Simulation summary

Au2Zn2In intermetallic [No. 127], neutral gold-on-indium antisite defect, relative to the pure elements, supercell of 30 atoms by PBEsol → ΔE_f -0.11 eV
CaY2Cu6 intermetallic [No. 191], neutral native copper interstitial, relative to the pure elements, supercell of 27 atoms by OFR2 (remark: doubtful: it includes the strain energy of another functional's geometry) → ΔE_f 0.63 eV
In3SbSe2 [No. 139], neutral antimony-on-indium antisite defect (next to 1 Sb and 5 Se), relative to the pure elements, supercell of 30 atoms by r2SCAN+SOC (remark: doubtful: it includes the strain energy of another functional's geometry) → ΔE_f 1.21 eV
TaSn2 [P3112], neutral Sn vacancy, 27-atom cell, Ta-rich by r2SCAN+D3(BJ)-ATM (remark: doubtful: it includes the strain energy of another functional's geometry) → ΔE_f 1.13 eV
Sc4Cu2ZnAl intermetallic [No. 166], neutral zinc vacancy, relative to the pure elements, supercell of 32 atoms by N12 (remark: doubtful: it includes the strain energy of another functional's geometry) → ΔE_f 1.36 eV
ordered RuCl2.5I0.5 [No. 38], neutral chlorine vacancy (site 1 of 3), relative to the pure elements, supercell of 32 atoms by BEEF-vdW (remark: doubtful: it includes the strain energy of another functional's geometry) → ΔE_f 2.10 eV
strontium tantalum gallium oxide Sr3TaGa2O9 [No. 164], neutral gallium vacancy, relative to the pure elements, supercell of 30 atoms by r2SCAN+SOC → ΔE_f 10.91 eV
Mg4LaCu intermetallic [No. 189], neutral magnesium-on-lanthanum antisite defect, relative to the pure elements, supercell of 54 atoms by HSE06 (remark: doubtful: it includes the strain energy of another functional's geometry) → ΔE_f 1.37 eV
RuNiAl12 intermetallic [No. 38], neutral ruthenium-on-aluminum antisite defect (next to 10 Al and 1 Ru), relative to the pure elements, supercell of 42 atoms by r2SCAN+SOC (remark: doubtful: it includes the strain energy of another functional's geometry) → ΔE_f -1.79 eV
TaVFe4 intermetallic [No. 216], neutral tantalum vacancy, relative to the pure elements, supercell of 24 atoms by r2SCAN+rVV10 (remark: doubtful) → ΔE_f 2.89 eV
La5Si2Sb [Fmmm], neutral La vacancy (site 1 of 3), 32-atom cell, from the pure elements by optB88-vdW (remark: doubtful: it includes the strain energy of another functional's geometry) → ΔE_f 0.91 eV
CaMg3Bi3 [R-3], neutral Mg vacancy, 28-atom cell, from the pure elements by PBEsol → ΔE_f 1.36 eV
MgPd5Zn2 [I4/mmm], neutral Mg vacancy, 32-atom cell, from the pure elements by HSE06 (remark: doubtful: it includes the strain energy of another functional's geometry) → ΔE_f 3.53 eV
ordered Mg0.5Zn0.5O [No. 122], neutral oxygen vacancy, +0.75% biaxial (001) strain, 32-atom supercell, elemental reference states by WC (remark: doubtful: it includes the strain energy of another functional's geometry) → ΔE_f 4.87 eV
Fe4Co5Ni7 intermetallic [No. 10], neutral iron-on-nickel antisite defect (site 4 of 4), relative to the pure elements, supercell of 32 atoms by MACE-MPA-0 (machine-learned potential) → ΔE_f 0.29 eV
Pt2CuAl2 intermetallic [No. 127], neutral aluminum vacancy, relative to the pure elements, supercell of 30 atoms by r2SCAN+rVV10 → ΔE_f 2.42 eV
Ti2MoBi intermetallic [No. 123], neutral bismuth vacancy, relative to the pure elements, supercell of 32 atoms by optB86b-vdW (remark: doubtful: it includes the strain energy of another functional's geometry) → ΔE_f 1.35 eV
Cs3KCl4 [Cmmm], neutral Cs vacancy (site 1 of 2), 32-atom cell, from the pure elements by r2SCAN → ΔE_f 5.49 eV
ytterbium cadmium antimonide YbCd2Sb2 [No. 164], neutral helium interstitial, relative to the pure elements, supercell of 30 atoms by MS-B86bl (remark: doubtful: it includes the strain energy of another functional's geometry) → ΔE_f 0.58 eV
titanium manganese telluride TiMnTe4 [No. 164], neutral manganese vacancy, relative to the pure elements, supercell of 24 atoms by r2SCAN+rVV10 → ΔE_f 2.72 eV
Ag3In4Sn [P3m1], neutral In-on-Sn antisite, 32-atom cell, from the pure elements by BLYP (remark: doubtful: it includes the strain energy of another functional's geometry) → ΔE_f -0.34 eV
NaAgF2 [P63/mmc], neutral F vacancy, 32-atom cell, from the pure elements by SevenNet-0 (machine-learned potential) → ΔE_f 3.03 eV
Sc2AgSi2 [P4/mbm], neutral Xe interstitial, 30-atom cell, from the pure elements by BLYP (remark: doubtful: it includes the strain energy of another functional's geometry) → ΔE_f 7.67 eV
NbNiSn [P63/mmc], neutral Sn vacancy, 36-atom cell, from the pure elements by PET-OMat-S (machine-learned potential) → ΔE_f 2.21 eV
SrCa5Ag6 [P2/m], neutral Sr-on-Ca antisite (site 3 of 3), 24-atom cell, from the pure elements by r2SCAN → ΔE_f 0.19 eV
Ge2HfO7Sn [No. 5], neutral fluorine interstitial, relative to the pure elements, supercell of 33 atoms by r2SCAN → ΔE_f -2.28 eV
Sc2NiIn8 intermetallic [No. 123], neutral scandium vacancy, relative to the pure elements, supercell of 33 atoms by PET-MAD-S 1.6 (machine-learned potential) → ΔE_f 1.51 eV
Hg5MgSeTe5 [No. 1], neutral mercury vacancy (site 1 of 5), relative to the pure elements, supercell of 36 atoms by N12 (remark: doubtful: it includes the strain energy of another functional's geometry) → ΔE_f 1.74 eV
Zr6FeAl2 [P-62m], neutral Al-on-Zr antisite (14-fold site), 27-atom cell, from the pure elements by HSE06 (remark: doubtful: it includes the strain energy of another functional's geometry) → ΔE_f -0.49 eV
potassium platinum telluride K2PtTe2 [No. 12], neutral platinum vacancy, relative to the pure elements, supercell of 35 atoms by SevenNet-0 (machine-learned potential) → ΔE_f 0.93 eV
MgPtCu4 [F-43m], neutral Cu-on-Mg antisite, 24-atom cell, from the pure elements by r2SCAN → ΔE_f 1.47 eV
NiTa2S6, neutral Ta vacancy in a sheet, 27-atom cell, from the pure elements by r2SCAN → ΔE_f 6.77 eV